Computed values

HSE06 at r²SCAN's lattice run on 4H-silicon carbide, Fᵢ, 4H host, defect with charge -1 and trigonal C3v symmetry (remark: further local modes may be missing) finished: average F–Si bond length over 3 bonds to the defect F = 1.867 Å